First-principles data

Compound, Symmetry, Functional, Static εr
NaInSe2, "P-3m1, trigonal", r2SCAN, 15.1
Cs2Mg3SiAs4, "C222, orthorhombic", r2SCAN, 11.5